Ag3Al, thin film exposing the (11-20) face, t ≈ 9 Å, outermost Ag atoms replaced with Zn by r2SCAN meta-GGA -> vacuum work function 4.16 eV
TiTaSb(001) slab [I4/mmm], 21.4 Å thick layer by BEEF-vdW -> vacuum work function 3.75 eV